RPA@r2SCAN gives NiPdSi$_2$ (P4mm) a NiSi–PdSi mixing energy (Pmmn endmembers as reference) of 39.56 meV atom⁻¹.